Calculated properties

Ca4Pd4Si3 [C2/c], r2SCAN structure, axes b < c < a by LAK => resistivity scaling figure of merit ρλ (constant-λ approximation, from orientation-averaged σ) 28.9 ×10⁻¹⁶ Ω m²
Σ13 (320)[001] symmetric tilt grain boundary in diamond-cubic Ge by r2SCAN (remark: from thin grains and few k-points, so it can be tenths of an eV off) => highest occupied state energy referenced to the bulk valence-band maximum -0.01 eV, lowest unoccupied level measured from the bulk CBM -0.22 eV
tetragonal (P42/nmc) ZrO₂ co-doped with 3.12 at.% In and 3.12 at.% Ta (cation basis), fully relaxed, single Zr₃₀InTaO₆₄ SQS by HSE06 (remark: the same calculation in r2SCAN+rVV10 missed its lab check; functionals disagree widely) => ε_r^S (static, mean) 69.3, minimum principal static dielectric constant (clamped, constant strain) 18.6, intermediate principal clamped static permittivity ε^S 91.6, highest principal static k value at fixed strain 97.8
H at an interstitial site in amorphous In-Ga-Zn oxide (In:Ga:Zn = 4:2:3 at. ratio), 168-atom supercell, sample 2 by HSE06 (relaxed in HSE06) + transition-state theory with r2SCAN prefactors (remark: a learned potential made the glass; the activation energy is too high, to judge by measurements) => activation energy E_a for diffusion of the defect with charge +1 between 100 and 400 °C 1.49 eV, Arrhenius pre-exponential of the diffusivity as log10(D_0 in cm²/s), q = +1, T = 100–400 °C -0.7
amorphous In-Zn oxide (In:Zn = 2:1), O atom (bonded to 3 In and 1 Zn; 2.99 Å from the defect) at interstitial H (charge +1; as a hydroxyl; nearest metals Zn at 2.3 Å, In at 2.6 Å, In at 2.7 Å, In at 2.8 Å and In at 2.8 Å) by LAK on r2SCAN geometries (remark: such values missed their lab check; a learned potential made the glass) => ¹⁷O quadrupolar coupling constant C_Q 1.51 MHz
isolated neutral Xe–Cs atom pair, spin treatment: unrestricted, state: lowest found by scalar-relativistic r2SCAN => twice the total spin projection (2S_z) at 4 Å 1
monoclinic ZrO2 [P21/c], Hf on Zr's site, with the pure elements as reservoirs by HSE06 (remark: a hybrid suits this metal reservoir poorly; not checked against measurements) => defect formation energy at mid-gap -0.11 eV, stable charge state q at midgap E_F 0.00 e, charge-state 0 formation energy (E_F at the VB maximum) -0.11 eV
the reaction WOI* → WO* + I* on W(110) by rev-vdW-DF2 => W-I bond length in the transition state (breaking bond) 3.38 Å, abs(ν_imag) at the TS, rigid slab 36 1/cm, net Bader charge of the adsorbate at the transition state -0.89 e, ZPE(TS) − ZPE(reactant state) -0.01 eV
amorphous mixed oxide of indium, gallium and zinc in the atomic proportions 1:1:2, O atom (bonded to 1 In and 3 Zn; 3.35 Å from the defect) at an O vacancy holding two H (charge 0; as two H on metals; the missing O was bonded to 1 In, 1 Ga and 2 Zn; nearest metals In at 1.9 Å, Zn at 2.4 Å, Zn at 2.4 Å, Ga at 2.7 Å and Zn at 3.4 Å) by LAK on r2SCAN geometries (remark: such values missed their lab check; a learned potential made the glass; includes a lasting rearrangement of the glass) => ¹⁷O quadrupolar coupling constant C_Q -3.18 MHz
Si(111) with one H on each top Si atom, etch step (*Si)GeBr3 → *SiBr + GeBr2(g) (GeBr2 leaving), 1.15 nm² slab cell by r2SCAN+rVV10 => r(Si-Br) at the TS, bond formed 2.78 Å, germanium-bromine distance in the transition-state geometry, for the bond that breaks 2.49 Å, germanium-silicon distance in the transition-state geometry, for the bond that breaks 2.69 Å, lower bound on the barrier's imaginary frequency along the reaction coordinate at the transition state 107 1/cm
α-cristobalite SiO₂(101) with 4.9 Q3 silanols (single Si-OH) per nm², reaction O-AlMe2* + H2O → O-AlMe(OH)* + CH4 (co-reactant's ligand exchange; following O-H* + AlMe3 → O-AlMe2* + CH4; the grafted Al is bonded to one O and one OH of the surface), in-plane supercell area 1.63 nm² by ωB97M-V//r2SCAN+rVV10 (remark: r2SCAN+rVV10 missed its lab check on barriers) => activation energy from the adsorbed state 0.99 eV, ΔE‡ measured from the infinitely separated reactants 0.10 eV, activation energy of the reverse reaction starting from the adsorbed products 1.23 eV
Mg and Nb co-doped wurtzite GaN (25% and 12.5% of cation sites, respectively), 0 GPa, one Ga₃₀Mg₁₂Nb₆N₄₈ quasirandom supercell, spatially uniform +P to −P switching through P6_3/mmc by r2SCAN (remark: not checked against measurements) => activation barrier for ferroelectric switching 218.0 meV per formula unit, relative energy of the reversed state (initial state = 0, dopants not redistributed) 1.4 meV per formula unit, P_s = ΔP/2 along the c axis 124.8 μC/cm²
reaction Ru(PhEt)(chd)* → Ru(cyclo[C(CHCH3)CHCHCHCHCH])(chd)* + H* on Ru(0001) precovered with 7.5 O per nm², 1.59 nm² cell, PhEt: ethylbenzene, chd: 1,3-cyclohexadiene by rev-vdW-DF2 (remark: this method missed its lab check on clean surfaces' barriers; any barrier to entering the layer is left out) => transition-state level on the energy profile, with the gas-phase reactant as zero -1.17 eV
a-InGaZnO₄ obtained at a quenching rate of 270 K ps⁻¹, Zn atom (bonded to 4 O; 3.15 Å from the defect) (the lower in coupling of 2 such) at interstitial H (charge +1; as a hydroxyl; nearest metals Ga at 2.4 Å, Zn at 2.4 Å, Zn at 2.6 Å, Zn at 2.9 Å and Zn at 3.2 Å) by r2SCAN (remark: such values missed their lab check; a learned potential made the glass) => ⁶⁷Zn C_Q 14.4 MHz, η_Q 0.57
an isolated pair of neutral Ar and Ti atoms, lowest electronic state found, spin-unrestricted by scalar-relativistic r2SCAN => mean-square total spin ⟨S²⟩ at a distance of 0.2 Å 2.02, mean-square total spin ⟨S²⟩ at a distance of 0.25 Å 0.00, mean-square total spin ⟨S²⟩ at a distance of 0.3 Å 0.00, mean-square total spin ⟨S²⟩ at a distance of 0.35 Å 0.00, mean-square total spin ⟨S²⟩ at a distance of 0.4 Å 2.00, mean-square total spin ⟨S²⟩ at a distance of 0.45 Å 2.00
zinc(II) oxide, Ga-vacancy pair (GaZn–VZn), charge +1, spin 1, about Cs symmetry, nucleus: O with 3 Zn at 2.00 to 2.01 Å, with the most spin, mean of 2 alike by DD-PBE0 on HSE06 geometries => Fermi contact hyperfine coupling a_iso of ¹⁷O -25.8 MHz, anisotropic part b of the ¹⁷O hyperfine interaction (A∥ = a_iso + 2b) -62.3 MHz, e²qQ/h for ¹⁷O -13.1 MHz, spin density integrated over the atom's Voronoi cell 0.849 electrons